First-principles data

Q: What does r2SCAN+D3(BJ) give for C6H18AlCl3N2 (No. 62) (uniaxial strain ∥ [100]: +1%) (remark: doubtful)?
A: The hole mass (harmonic mean over directions) is 3.049 m_e.

Task: estimate the DFT-PBEsol result for LuAuSSe (C2/m).
Answer: computed band gap 0.82 eV